Calculated properties

Task: estimate the PBE result for L10 VIr in P4/mmm (+1.5% biaxial strain in the (001) plane).
Answer: frequency of the lowest Γ-point optical mode (negative values denote imaginary frequencies) 157.0 cm-1

Q: What does MACE-MPA-0 (machine-learned potential) give for Na<sub>4</sub>PtO<sub>4</sub> in I4/m, no. 87?
A: The frequency of the lowest Γ-point optical mode (negative values denote imaginary frequencies) is 115.4 cm-1.

Task: estimate the GFN1-xTB (tight binding) result for W<sub>2</sub>Mo<sub>2</sub>Se<sub>7</sub>Te in P3m1, no. 156.
Answer: frequency of the lowest Γ-point optical mode (negative values denote imaginary frequencies) 14.71 cm-1

Task: estimate the PBEsol result for Ge3Si3N8 in R-3m.
Answer: frequency of the lowest Γ-point optical mode (negative values denote imaginary frequencies) 218.8 cm-1, mean high-frequency relative permittivity 5.989, mean long-wavelength refractive index 2.447 and double refraction (n<sub>e</sub> − n<sub>o</sub>) 0.046

Q: What does MACE-MPA-0 (machine-learned potential) give for CdZn6O7 in R3m?
A: The frequency of the lowest Γ-point optical mode (negative values denote imaginary frequencies) is 33.92 cm-1.

Task: estimate the SevenNet-l3i5+D3(BJ) (machine-learned potential) result for Cd<sub>2</sub>AsI in R3m, no. 160.
Answer: frequency of the lowest Γ-point optical mode (negative values denote imaginary frequencies) 25.13 cm-1

Q: What does PBE give for ScGaAl2O6 in R3 (+4.5% biaxial strain in the (0001) plane, other dimensions held)?
A: The frequency of the lowest Γ-point optical mode (negative values denote imaginary frequencies) is 142.8 cm-1.

Task: estimate the PET-OMat-S (machine-learned potential) result for thortveitite-type Mg<sub>2</sub>As<sub>2</sub>O<sub>7</sub> (-1.5% biaxial strain in the (010) plane).
Answer: frequency of the lowest Γ-point optical mode (negative values denote imaginary frequencies) -105.2 cm-1

Q: What does MACE-MPA-0 (machine-learned potential) give for CrMoN<sub>2</sub> in P-3m1, no. 164?
A: The frequency of the lowest Γ-point optical mode (negative values denote imaginary frequencies) is 171.1 cm-1.

Q: What does PET-OMat-S+D3(BJ) (machine-learned potential) give for rhombohedral Bi<sub>2</sub>Se<sub>3</sub> in R-3m, no. 166 (+1% biaxial strain in the (0001) plane)?
A: The frequency of the lowest Γ-point optical mode (negative values denote imaginary frequencies) is 41.61 cm-1.

Q: What does MACE-MPA-0 (machine-learned potential) give for PbHg3Se2Te2 in Cm?
A: The frequency of the lowest Γ-point optical mode (negative values denote imaginary frequencies) is 11.45 cm-1.

Q: What does PBE give for rhombohedral perovskite KNbO<sub>3</sub>?
A: The frequency of the lowest Γ-point optical mode (negative values denote imaginary frequencies) is 173.8 cm-1 and the mean high-frequency relative permittivity is 5.125.
When KNbO3 (Amm2) is measured, the electronic permittivity is 4.69.